Simulation summary

- Sn₂BiSbSeS₄ (Cm, monoclinic): PET-OMAD-S+D3(BJ) (machine-learned potential) G_VRH 19.89 GPa, Young's modulus E in the Hill approximation 52.50 GPa, highest phonon frequency at q = 0 for the cell used in the calculation 237.7 cm^-1, energy relative to the composition-weighted average of Sn₂BiSbSe₅ and Sn₂BiSbS₅ in their Cm forms 0.038 meV atom⁻¹, Hill-averaged Poisson ratio 0.320, polycrystalline longitudinal sound velocity 3.579 km s⁻¹
- LaGaSe2 (Pm): PET-MAD-S 1.6+D3(BJ) (machine-learned potential) G_VRH 31.66 GPa, Young's modulus E in the Hill approximation 80.69 GPa, Hill-averaged Poisson ratio 0.274
- NaIn₂BiI₆ (R3, rhombohedral): MACE-MPA-0 (machine-learned potential) G_VRH 2.78 GPa, Young's modulus E in the Hill approximation 7.66 GPa, elastic tensor component C11 16.00 GPa, elastic tensor component C12 11.53 GPa, elastic tensor component C13 8.39 GPa, elastic tensor component C33 10.90 GPa
- MgCdS₂ (Cm, monoclinic): DFT-PBEsol G_VRH 17.72 GPa, Young's modulus E in the Hill approximation 48.38 GPa, Hill-averaged Poisson ratio 0.365, polycrystalline longitudinal sound velocity 4.857 km s⁻¹, speed of sound (shear waves, polycrystal) 2.240 km s⁻¹, Debye temperature from elastic constants 261.9 K